Computed values

When an Pt atom inserted into amorphous Si₃N₄ (in the 0 charge state, mean over the most stable site of each cell) is calculated with PBEsol on r2SCAN geometries (remark: not checked against measurements; a learned potential made the glass; the guest binds to a flaw of the glass in some cells; the glass settled further in some cells), the solution energy (against bulk Pt) is 1.30 eV and the solution energy (against a free Pt atom) is -5.11 eV.
We ran G0W0@ωB97X-D3(BJ)//ωB97X-D3(BJ) on gaseous SiCl4 (name: silicon tetrachloride) and found that its binding energy of occupied level 1 (counted from the highest, with levels of like energy grouped) is 12.2 eV, its binding energy of occupied level 2 (counted from the highest, with levels of like energy grouped) is 13.0 eV, its binding energy of occupied level 3 (counted from the highest, with levels of like energy grouped) is 13.4 eV, its binding energy of occupied level 4 (counted from the highest, with levels of like energy grouped) is 15.4 eV and its binding energy of occupied level 5 (counted from the highest, with levels of like energy grouped) is 18.3 eV.
When a free-standing (-111) film of 6 cation layers cut from monoclinic (P21/c) ZrO2 (bare, doped with 2 La for Zr and 1 O vacancy per 44 Å² cell, dopants in the second cation layer) is calculated with r2SCAN on r2SCAN+rVV10 geometries (remark: not checked against measurements; includes a move of the O vacancy to the surface), the solution energy (taking up hexagonal La2O3 and giving off monoclinic ZrO2) is 0.589 eV per La and the change on doping in the vacuum-level step (face near the dopants minus far face) is -0.02 eV.
We ran r2SCAN on HSE06 geometries on the Y-vacancy pair (Y_Zr–V_O) in zirconium(IV) silicate (space group I4₁/amd) (charge 0, spin 1/2, about Cs symmetry, nucleus: Si with 3 O at 1.61 to 1.62 Å, with the most spin) (remark: this charge is never the stable one) and found that its net spin on the atom (in its Voronoi cell) is 0.543 electrons.
When an excess carbon atom in a-Ti₄₇N₃₃O₂₀ (single cell, most stable site, Ti neighbors at 2.04, 2.08, 2.11, 2.13, 2.18, 2.29 Å) is calculated with DFT-r2SCAN (remark: a most stable site has a host atom moved to another place, and a lower one may have been missed; a learned potential made the glass), the vibrational frequency of C in the fixed host (lowest of three modes) is 568 cm⁻¹, the vibrational frequency of C in the fixed host (middle of three modes) is 640 cm⁻¹ and the vibrational frequency of C in the fixed host (highest of three modes) is 671 cm⁻¹.
When vanadium (V, which isn't a vacancy) on Si's site next to interstitial F in 4H-SiC (space group P63mc) (4H polytype, charge -2, spin 1, on the hexagonal site of Si, about Cs symmetry, nucleus: Si with 1 F at 1.86 Å and 4 C at 1.88 to 1.95 Å, 3.08 Å from the atom with the most spin, mean of 2 alike) is calculated with PBEsol on HSE06 geometries, the net spin on the atom (in its Voronoi cell) is 0.014 electrons.
We ran HSE06 on r2SCAN geometries on a Zn atom (neighbours O at 1.90, 2.17 and 2.17 Å; H at 1.57 Å; nearest metal Zn at 2.82 Å; 1.57 Å from the defect) at interstitial H (charge -1; as H on metal; nearest metals Zn at 1.6 Å, Zn at 1.8 Å, Ga at 2.5 Å, Zn at 3.1 Å and In at 3.2 Å) in In-Ga-Zn oxide (amorphous, 1:3:6 metal atomic ratio) (remark: such values missed their lab check; a learned potential made the glass; usually not the lowest form at this charge; the sign means little, as η is near 1) and found that its quadrupole coupling C_Q of ⁶⁷Zn is -44.8 MHz and its field-gradient asymmetry η is 0.85.
We ran harmonic transition-state theory on rev-vdW-DF2 on the reaction SiCl4* → SiCl3* + Cl* on Si-terminated Mo3Si(110) precovered with 3.7 PF3 per nm² (1.35 nm² cell) (remark: this method missed its lab check on clean surfaces' barriers; a lower path may have been missed; DFT didn't follow the whole path; may be too fast, as any rise to the separated fragments isn't counted) and found that its log10 of the forward rate constant in s⁻¹ (200 °C) is 3.2, its log10 of the forward rate constant in s⁻¹ (300 °C) is 4.7, its log10 of the forward rate constant in s⁻¹ (400 °C) is 5.8 and its log10 of the reaction probability per collision from the gas (300 °C, if the layer doesn't block it) is -7.0.
When an O atom (in C3NiO3; bonded to C; one of 3 alike) of the adsorbed product of the step Ni(CO)4 → Ni(CO)3* + CO* on bare Al(111) slab (adsorption density 0.91 nm⁻²) is calculated with PBEsol ΔSCF on r2SCAN+rVV10 geometries (remark: its lab check passed, but had no case like this; the product may have lower forms), the core-level O 1s binding energy (from the Fermi level, calibrated to one measured line) is 532.96 eV.
We ran DFT-HSE06 on Al on Si's site next to N on O's site in HfSiO4 (space group I41/amd) (charge +3, spin 1/2, about C1 symmetry, nucleus: O with 1 Si at 1.63 Å and 2 Hf at 2.11 to 2.33 Å, 2.85 Å from the atom with the most spin) and found that its isotropic ¹⁷O hyperfine coupling a is -3.85 MHz, its axial ¹⁷O hyperfine coupling b (A∥ = a + 2b) is -1.84 MHz, its quadrupole coupling eQVzz/h of ¹⁷O is -3.07 MHz, its field-gradient asymmetry η is 0.89, its net spin on the atom (in its Voronoi cell) is 0.010 electrons and its net s spin on the atom (in its PAW sphere) is 0.001 electrons.
When the reaction O-H* + GaMe3 → O-GaMe2* + CH4 (first ligand exchange) on hydroxylated α-Al₂O₃(0001), with 5.1 terminal OH and 5.1 bridging OH per nm² (in-plane supercell area of 1.37 nm²) is calculated with transition-state theory on rev-vdW-DF2//r2SCAN+rVV10 (remark: r2SCAN+rVV10 missed its lab check on barriers), the log10 of the rate constant of crossing the barrier in s⁻¹ (from the adsorbed state, 300 °C) is 7.2 and the log10 of the rate constant of crossing the barrier in s⁻¹ (from the adsorbed state, 400 °C) is 8.0.
When a free-standing (100) nanofilm (thickness 1.68 nm) of palladium monosilicide (space group Pnma) (slab of 24 atomic planes cleaved to leave Si 0.97 Å above the underlying Pd plane on each face, conduction along [001] at 300 K) is calculated with DFT-r2SCAN (remark: not checked against measurements), the ballistic conductance per width (Fermi level shifted by -0.2 eV) is 7.53 G₀/nm, the ballistic conductance per width (Fermi level shifted by -0.1 eV) is 8.45 G₀/nm, the ballistic conductance per width (Fermi level shifted by +0.1 eV) is 6.96 G₀/nm and the ballistic conductance per width (Fermi level shifted by +0.2 eV) is 6.34 G₀/nm.
We ran DFT-HSE06 on an interstitial H atom near the interface of a HfSiO₄ layer on Si(001) (7.6 Å into a-HfSiO₄ from interface 2, where HfSiO₄ meets the lower (001) face of Si, +1 charge: 1 O neighbour(s), -1 charge: 1 Si neighbour(s)) (remark: one site in one model) and found that its net spin moment (charge state -1) is 0.00 μB, its length of the H atom's shortest bond, to Si (charge state -1) is 1.475 Å and its intrinsic atomic orbital (IAO) charge of the H atom (charge state -1) is -0.20 e.
We ran BEEF-vdW on rev-vdW-DF2 geometries on an ordered monolayer of the thiol C11H25NS (R-SH → RS* + ½ H2, R = 11-aminoundecyl) on adsorbate-free Ir(111) surface (molecules packed at 4.49 per nm², 2 to a cell) (remark: this kind of calculation missed its lab check; such changes were mostly too negative) and found that its change in work function on coating is -2.18 eV.
When vacancy-assisted Fe migration in molybdenum mononitride (space group Pnma) (on the Mo site, paired with a V_Mo, axes b < c < a) is calculated with RPBE on r2SCAN geometries (remark: the same calculation in r2SCAN missed its lab check; the perfect host can distort, which makes this less sure), the activation energy of diffusion at a fixed vacancy concentration is 2.14 eV.
We ran ωB97M-V/C-PCM//B3LYP-D4 on the aqueous cleavage of the Y-O bond of YCl2(H2O)-OY(OH)2(H2O) (a cluster model of Y2O3) by H3PO4 (3 further explicit waters, etchant at 1 mol/L, a path on which the metal first binds the new group) (remark: this method missed its lab check; the change with temperature is unreliable; the metal has fewer neighbors than in many solids, so may react far more easily than its film; the metal may hold too few waters; ωB97M-V's barriers on metals are below measured ones; forms with a further bridge, which can be much lower, were left out) and found that its log10 of the Eyring rate per bond in s⁻¹ (80 °C, 1 mol/L of etchant) is 1.5 and its log10 of the Eyring rate per bond in s⁻¹ (160 °C, 1 mol/L of etchant) is 3.3.
When a single Sb adatom on bare InP(110) is calculated with transition-state theory on rev-vdW-DF2 with r2SCAN+rVV10's prefactor (remark: the same calculation in r2SCAN+rVV10 missed its lab check on barriers), the rate per path of hopping in the second easiest direction (25 °C) is 1.2e-05 s⁻¹, the rate per path of hopping in the second easiest direction (100 °C) is 0.039 s⁻¹, the rate per path of hopping in the second easiest direction (250 °C) is 380 s⁻¹ and the rate per path of hopping in the second easiest direction (400 °C) is 62000 s⁻¹.
We ran LAK on r2SCAN geometries on an O atom (bonded to 3 Ga; to 1 In and 2 Ga without the defect; 2.49 Å from the defect) at an O vacancy with two H 3.9 and 4.1 Å away (charge 0; as two H on metals; the missing O was bonded to 3 Ga; the metals nearest to the vacant site are Ga at 2.1 Å, Ga at 2.1 Å, Ga at 2.8 Å, Ga at 2.9 Å and Ga at 2.9 Å) in a-InGaO (In:Ga = 1:5) (remark: such values missed their lab check; a learned potential made the glass; includes a lasting rearrangement of the glass) and found that its quadrupole coupling C_Q of ¹⁷O is 5.89 MHz.
When AlH(CH₂CHCH₂)* → AlH* + CH₂CHCH₂* on Al-terminated Ni₂Al₃(101̄1) is calculated with harmonic transition-state theory on r2SCAN+rVV10//rev-vdW-DF2 (remark: the same calculation in rev-vdW-DF2 missed its lab check on barriers; the saddle has no imaginary mode on a rigid slab; the barrier may be too low, as DFT didn't follow the whole path; the barrier may be far too high, as the path may not begin at the reactant's lowest pose), the log10 of the forward rate constant in s⁻¹ (200 °C) is 4.5, the log10 of the forward rate constant in s⁻¹ (300 °C) is 6.2, the log10 of the forward rate constant in s⁻¹ (400 °C) is 7.3 and the log10 of the backward rate constant in s⁻¹ (300 °C, per site at unit coverages) is 3.6.
When the S-Ti pair (S_O–Ti_Hf) in monoclinic hafnium(IV) oxide (space group P2₁/c) (charge +1, spin 1/2, on the O site with 3 Hf at a mean 2.08 Å, about C1 symmetry, nucleus: O with 2 Hf at 2.06 to 2.09 Å, 1 Ti at 2.19 Å and 1 S at 2.27 Å, 2.27 Å from the atom with the most spin) is calculated with DFT-HSE06 (remark: this charge is never the stable one), the isotropic ¹⁷O hyperfine coupling a is -63.0 MHz, the axial ¹⁷O hyperfine coupling b (A∥ = a + 2b) is -51.9 MHz, the quadrupole coupling eQVzz/h of ¹⁷O is -3.99 MHz, the field-gradient asymmetry η is 0.18, the net spin on the atom (in its Voronoi cell) is 0.311 electrons and the net s spin on the atom (in its PAW sphere) is 0.009 electrons.
When MgZnO₂ in space group Pmc2₁ doped to 2.6×10²¹ cm⁻³ with Nb on the Mg sublattice (12.5% of sites) (long-range-ordered alloy, regularly spaced neutral dopants, constrained to the pristine r2SCAN cell, no SO coupling) is calculated with TASK on r2SCAN geometries (remark: not checked against measurements), the mean energy of the minority-spin Nb d level in the conduction band (above the valence band edge) is 6.82 eV, the bottom of the minority-spin Nb d level in the conduction band (above the valence band edge) is 6.11 eV, the top of the minority-spin Nb d level in the conduction band (above the valence band edge) is 8.43 eV, the filling of the minority-spin Nb d level in the conduction band is 0.0 % and the share on Nb of the minority-spin Nb d level in the conduction band is 61 %.
When one impact of a neutral 50 eV Ar atom on β-Si3N4(0001) with 6.0 NH2 and 6.0 NH per nm², after 6.0 exchanges per nm² of NH2 for Cl (incident along the normal, on a line that passes 0.08 Å from H 0.7 Å above the top and 0.49 Å from N 0.1 Å below the top, slab at 0 K) is calculated with r2SCAN molecular dynamics (remark: not checked against measurements; a longer run might end differently; one trajectory, not a mean), the number of the slab's bonds left broken (between the atoms that remain, after relaxing) is 1 and the number of new bonds in the slab (between the atoms that remain, after relaxing) is 3.
We ran DFT-r2SCAN on scandium(III) nitride (space group Fm3̄m) (under uniaxial tension along [100], all other stress components relaxed) and found that its distance between the Sc-N neighbours that the load stretches most (at 0% tensile strain) is 2.249 Å, its distance between the Sc-N neighbours that the load stretches most (at 1% tensile strain) is 2.271 Å and its distance between the Sc-N neighbours that the load stretches most (at 2.5% tensile strain) is 2.305 Å.
When the transfer of one hydrogen atom from CH₃CHCH₂* to the surface, leaving CH₂CHCH₂*, on RhAl(110) (Al/Rh-terminated, 5.9 preadsorbed Al(CH₃)/nm²) (in-plane cell area 1.01 nm²) is calculated with harmonic transition-state theory on optB88-vdW//rev-vdW-DF2 (remark: the same calculation in rev-vdW-DF2 missed its lab check on clean surfaces' barriers; the layer rearranges into a higher form than its reference, and a lower one may exist), the log10 of the forward rate constant in s⁻¹ (200 °C) is -16.1, the log10 of the forward rate constant in s⁻¹ (300 °C) is -11.4, the log10 of the forward rate constant in s⁻¹ (400 °C) is -8.2 and the log10 of the reaction probability per collision from the gas (300 °C, if the layer doesn't block it) is -24.5.
We ran DFT-PBEsol on a single Pb adatom on Pd(100) (remark: the same calculation in r2SCAN+rVV10 missed its lab check on barriers) and found that its hopping diffusion barrier in the easiest direction is 0.696 eV and its barrier for exchange with a surface atom is 1.115 eV.
We ran r2SCAN+rVV10 on sodium- and aluminum-codoped wurtzite ZnO, with 4.17% and 4.17% of cation sites occupied, respectively (zero external stress, single Zn₄₄Na₂Al₂O₄₈ SQS cell, lowest-lying free (unconstrained) switching path found, 48-f.u. cell) and found that its volume per cation site (at the transition state) is 23.95 Å³, its c/a ratio (at the transition state) is 1.611 and its calculated band gap (at the transition state) is 1.29 eV.
When a K dopant on an Al site in aluminium antimonide is calculated with DFT-HSE06 (remark: spin-orbit coupling matters here, and is left out), the transition level above valence band (-1/-2) is 0.96 eV and the transition level below conduction band (-1/-2) is 0.80 eV.
We ran r2SCAN molecular dynamics on one impact of a neutral 35 eV Ar atom on bare MgO(100) surface (incident along the normal, aimed at a point 0.1 Å from the highest Mg atom, on a line that passes 0.10 Å from Mg at the top and 0.09 Å from O 2.1 Å below the top, slab at 0 K, depths below the host's highest atom, negative above it) (remark: one trajectory, not a mean) and found that its distance from the projectile to its nearest atom (at 45.4 fs) is 2.25 Å, its distance from the projectile to its nearest atom (at 79 fs) is 2.31 Å, its distance from the projectile to its nearest atom (at 97.8 fs) is 2.60 Å, its distance from the projectile to its nearest atom (at 113.9 fs) is 2.70 Å, its distance from the projectile to its nearest atom (at 149 fs) is 3.37 Å and its distance from the projectile to its nearest atom (at 166.3 fs) is 4.01 Å.
When the reaction AlH3(N(CH3)3)* → AlH3* + N(CH3)3* on Al/Sc-terminated Al3Sc(111) precovered with 2.5 acac per nm² (2.03 nm² cell, acac: acetylacetonate) is calculated with optB88-vdW//rev-vdW-DF2 (remark: the same calculation in rev-vdW-DF2 missed its lab check on clean surfaces' barriers; it may split as it lands; the barrier may be too high, as the path starts above the reactants' lowest state), the activation barrier from the adsorbed reactant is 1.35 eV.
We ran transition-state theory on ωB97M-V//r2SCAN+rVV10 with a CCSD(T) cluster correction on the reaction O-H* + InMe3 → O-InMe2* + CH4 (first ligand exchange) on Si0.5Ge0.5(100), with OH on each dimer's Si and H on its Ge, on alternate sides of the row (1.22 nm² cell) (remark: r2SCAN+rVV10 missed its lab check on barriers; one random arrangement of the alloy) and found that its log10 of the rate of crossing the barrier in s⁻¹ (from the gas at 1 Torr, per free site, 100 °C) is 0.8, its log10 of the rate of crossing the barrier in s⁻¹ (from the gas at 1 Torr, per free site, 200 °C) is 0.5, its log10 of the rate of crossing the barrier in s⁻¹ (from the gas at 1 Torr, per free site, 300 °C) is 0.2, its log10 of the rate of crossing the barrier in s⁻¹ (from the gas at 1 Torr, per free site, 400 °C) is 0.1, its log10 of the rate constant of crossing the barrier in s⁻¹ (from the adsorbed state, 100 °C) is 1.2 and its log10 of the rate constant of crossing the barrier in s⁻¹ (from the adsorbed state, 200 °C) is 3.6.
When bismuth-doped InSb (F-43m) with a dopant concentration of 2.3×10²⁰ atoms/cm³ (1.56% of the antimony replaced) (without spin-orbit coupling, r2SCAN+rVV10 cell size and shape kept as before doping, periodically spaced neutral dopants) is calculated with DFT-r2SCAN (remark: not checked against measurements), the band velocity relative to the undoped band's (corrected for the array's band folding, conduction band, at the level that one electron per dopant would reach) is 1, the spectral weight kept by the unfolded band (conduction band, at the level that one electron per dopant would reach) is 100 %, the share of the band on Bi (conduction band, at the level that one electron per dopant would reach) is 0.8 % and the share of the band on the replaced atom before doping (conduction band, at the level that one electron per dopant would reach) is 0.7 %.
When Co on In's site in ZnInGaO4 (space group R3m) (ordered model, charge +1, 1 unpaired electron, no free-carrier scattering, 1e20 defects/cm³, averaged over directions) is calculated with PBEsol (partly with r2SCAN force constants) + T-matrix and Boltzmann transport (remark: the same calculation in r2SCAN missed its lab check on dopants that give free carriers; the defect's scattering is probably a little low; leaves out scattering by the defect's spin or reorientation; the change in the bonds probably reaches beyond the atoms calculated; the real, disordered material conducts heat much less well; probably a little high, from the phonon mesh; sensitive to a small gap between the defect's levels), the reduction of the lattice thermal conductivity at 300 K is 12 % and the added thermal resistivity at 300 K is 6.3 m K/kW.